Simulation summary

When the gas-phase oxygen transfer CoCp(CO) + N2O → CoOCp(CO) + N2 is calculated with PBE0-D3(BJ)//ωB97X-D3(BJ) (remark: the same calculation in ωB97M-V missed its lab check on activation energies; part of the path wasn't followed, so the barrier may be higher), the TS enthalpy at 298 K vs. separated reactants (triplet path, step 1 of 2) is 90.3 kJ mol⁻¹. We ran ωB97M-V//ωB97X-D3(BJ) on the gas-phase ligand exchange MoCp(CO)2(NO) + AlCl3 → MoCl(CO)2(NO) + AlCpCl2 (remark: not checked against measurements) and found that its ΔHTS (298 K, singlet, step 1 of 2, vs. separated reactants) is 23.3 kJ mol⁻¹. We ran PW6B95-D3(BJ)//ωB97X-D3(BJ) on the gas-phase ligand exchange Ru(EtCp)(dmpd) + Al(CH3)3 → Ru(dmpd)(CH3) + Al(EtCp)(CH3)2 (dmpd: 2,4-dimethylpentadienyl) (remark: not checked against measurements) and found that its ΔHTS (298 K, singlet, step 1 of 2, vs. separated reactants) is 115.9 kJ mol⁻¹. We ran ωB97M-V//ωB97X-D3(BJ) on the vapor-phase ligand metathesis of MoOCl4 with AlH(CH3)2 giving MoH(O)Cl3 and Al(CH3)2Cl (remark: not checked against measurements; a lower saddle may exist) and found that its ΔHTS (298 K, singlet, step 2 of 2, vs. separated reactants) is -109.9 kJ mol⁻¹. We ran CCSD(T)//ωB97X-D3(BJ) on the insertion reaction RhH(CO)4 + SiH2 → Rh(SiH3)(CO)4 in the gas phase (remark: the same calculation in ωB97M-V missed its lab check on activation energies; a lower saddle may exist; its basis overbinds saddles with such heavy atoms, so the barrier is probably too low) and found that its ΔHTS (298 K, singlet, step 1 of 2, vs. separated reactants) is -38.4 kJ mol⁻¹. We ran r2SCAN-D4//ωB97X-D3(BJ) on the gas-phase oxygen atom transfer (OAT) reaction of Co(CO)3 with N2O forming CoO(CO)3 and N2 (remark: the same calculation in ωB97M-V missed its lab check on activation energies; spin-contaminated) and found that its transition-state enthalpy at 298 K (relative to the separated reactants, doublet path, step 2 of 2) is 66.1 kJ/mol. We ran PW6B95-D3(BJ)//ωB97X-D3(BJ) on the gas-phase oxidative addition RhCl(CO) + SiH2Cl2 → RhH(SiHCl2)Cl(CO) (remark: the same calculation in ωB97M-V missed its lab check on activation energies; a lower saddle may exist) and found that its TS enthalpy at 298 K vs. separated reactants (triplet path, step 2 of 2) is 46.3 kJ mol⁻¹. We ran PW6B95-D3(BJ)//ωB97X-D3(BJ) on the gas-phase ligand exchange Ir(acac)(CO)2 + Al(CH3)2Cl → IrCl(CO)2 + Al(acac)(CH3)2 (acac: acetylacetonate) (remark: not checked against measurements) and found that its ΔHTS (298 K, singlet, step 2 of 2, vs. separated reactants) is -84.4 kJ mol⁻¹. We ran ωB97M-V//ωB97X-D3(BJ) on the gas-phase protolysis Ru(CH3)Cp(CO)2 + HCl → RuCpCl(CO)2 + CH4 (remark: this method missed its lab check on activation energies; one step's saddle wasn't found in DFT) and found that its ΔHTS (298 K, singlet, step 1 of 2, vs. separated reactants) is 80.9 kJ mol⁻¹. When the gas-phase ligand exchange Cu(iPr-amd) + Al(CH3)2Cl → CuCl + Al(iPr-amd)(CH3)2 (iPr-amd: N,N'-diisopropylacetamidinate) is calculated with PBE0-D3(BJ)//ωB97X-D3(BJ) (remark: not checked against measurements), the ΔHTS (298 K, singlet, step 2 of 2, vs. separated reactants) is -215.5 kJ mol⁻¹. When the vapor-phase ligand metathesis of MoOCl4 with AlH3 giving MoH(O)Cl3 and AlH2Cl is calculated with CCSD(T)//ωB97X-D3(BJ) (ωB97X-V for some structures) (remark: not checked against measurements; its basis overbinds saddles with such heavy atoms, so the barrier is probably too low), the ΔHTS (298 K, singlet, step 2 of 2, vs. separated reactants) is -95.9 kJ mol⁻¹. When the gas-phase oxidative addition RhCp(CO) + CH4 → RhH(CH3)Cp(CO) is calculated with ωB97M-V//ωB97X-D3(BJ) (remark: this method missed its lab check on activation energies), the ΔHTS (298 K, singlet, step 2 of 2, vs. separated reactants) is -25.9 kJ mol⁻¹. We ran PBE0-D3(BJ)//ωB97X-D3(BJ) on the gas-phase ligand exchange Rh(CH2CHCH2)(CO)2 + AlH3 → RhH(CO)2 + AlH2(CH2CHCH2) (remark: not checked against measurements) and found that its ΔHTS (298 K, singlet, step 1 of 2, vs. separated reactants) is -72.4 kJ mol⁻¹. When the gas-phase reaction NbCl5 + N2H4 → Nb(NH2NH)Cl4 + HCl is calculated with PW6B95-D3(BJ)//ωB97X-D3(BJ) (remark: the same calculation in ωB97M-V missed its lab check on activation energies), the ΔHTS (298 K, singlet, step 1 of 2, vs. separated reactants) is -19.7 kJ mol⁻¹. We ran PBE0-D3(BJ)//ωB97X-D3(BJ) on the gas-phase ligand exchange IrCp(CO)2 + AlCl3 → IrCl(CO)2 + AlCpCl2 (remark: not checked against measurements; one step's saddle wasn't found in DFT) and found that its ΔHTS (298 K, singlet, step 2 of 2, vs. separated reactants) is 17.5 kJ mol⁻¹. When the gas-phase oxidative addition Rh(MeCp) + Si2H6 → Rh(MeCp)(SiH3)2 is calculated with r2SCAN-D4//ωB97X-D3(BJ) (remark: the same calculation in ωB97M-V missed its lab check on activation energies), the TS enthalpy at 298 K vs. separated reactants (triplet path, step 2 of 2) is -181.5 kJ mol⁻¹. When the gas-phase reaction Si(CH3)3(NHSi(CH3)3) + Si(NH2)4 → Si(CH3)3(NH2) + Si(CH3)3(NHSi(NH2)3) (second reactant: a molecular model of an amino group; surface modeled: silicon nitride) is calculated with ωB97M-V//ωB97X-D3(BJ) (remark: not checked against measurements; part of the path wasn't followed, so the barrier may be higher), the enthalpy of the singlet transition state relative to the separated reactants at 298 K is 115.4 kJ mol⁻¹. When the gas-phase ligand exchange Ru(Me-amd)2(CO)2 + AlH3 → RuH(Me-amd)(CO)2 + AlH2(Me-amd) (Me-amd: N,N'-dimethylacetamidinate) is calculated with ωB97M-V//ωB97X-D3(BJ) (remark: not checked against measurements; one step's saddle wasn't found in DFT), the ΔHTS (298 K, singlet, step 1 of 2, vs. separated reactants) is -89.8 kJ mol⁻¹. When the gas-phase reaction of Ru(CH2CHCHCH2)(CO)2 with SiH2Cl2 giving the oxidative-addition product RuH(CH2CHCHCH2)(SiHCl2)(CO)2 is calculated with PBE0-D3(BJ)//ωB97X-D3(BJ) (remark: the same calculation in ωB97M-V missed its lab check on activation energies; a far lower saddle may exist), the ΔHTS (298 K, singlet, step 2 of 2, vs. separated reactants) is 15.8 kJ mol⁻¹. When the vapor-phase ligand metathesis of RuCl4 with BH3 giving RuHCl3 and BH2Cl is calculated with PW6B95-D3(BJ)//ωB97X-D3(BJ) (remark: not checked against measurements; a ground state's spin is unsure), the ΔHTS (298 K, singlet, step 2 of 2, vs. separated reactants) is -97.7 kJ mol⁻¹. We ran PBE0-D3(BJ)//ωB97X-D3(BJ) on the gas-phase protolysis Ru(EtCp)(dmpd) + HI → Ru(EtCp)I + Hdmpd (Hdmpd: 2,4-dimethyl-1,3-pentadiene, dmpd: 2,4-dimethylpentadienyl) (remark: the same calculation in ωB97M-V missed its lab check on activation energies; a far lower saddle may exist) and found that its ΔHTS (298 K, singlet, step 1 of 2, vs. separated reactants) is -19.2 kJ mol⁻¹. When the gas-phase ligand exchange Ru(EtCp)(dmpd) + Al(CH3)3 → Ru(EtCp)(CH3) + Al(dmpd)(CH3)2 (dmpd: 2,4-dimethylpentadienyl) is calculated with ωB97M-V//ωB97X-D3(BJ) (remark: not checked against measurements), the ΔHTS (298 K, singlet, step 1 of 2, vs. separated reactants) is 68.3 kJ mol⁻¹. We ran PW6B95-D3(BJ)//ωB97X-D3(BJ) on the gas-phase reaction Ru(C2H5)Cp(CO)2 + cyclo[CH2SiH2CH2SiH2] → Ru(CH2SiH2CH2SiH2CH2CH3)Cp(CO)2 (second reactant: a molecular model of a carbosilane ring of two Si; surface modeled: a low-k organosilicate) (remark: not checked against measurements; part of the path wasn't followed, so the barrier may be higher) and found that its ΔHTS (298 K, singlet, step 2 of 2, vs. separated reactants) is 180.4 kJ mol⁻¹. We ran ωB97M-V//ωB97X-D3(BJ) on the vapor-phase ligand metathesis of IrF6 with SiCl4 giving IrClF5 and SiCl3F (remark: not checked against measurements; strong spin-orbit coupling is left out) and found that its transition-state enthalpy at 298 K (relative to the separated reactants, quartet path, step 2 of 2) is 66.6 kJ/mol.